First-principles data

When CdIn2SnO6 (P-6m2) is calculated with LDA (remark: doubtful: it includes the strain energy of another functional's geometry), the enthalpy of formation is -1.55 eV per atom.
When Sr8CaEuSi6 (I4/m) is calculated with PBE+U, the enthalpy of formation is -0.41 eV per atom.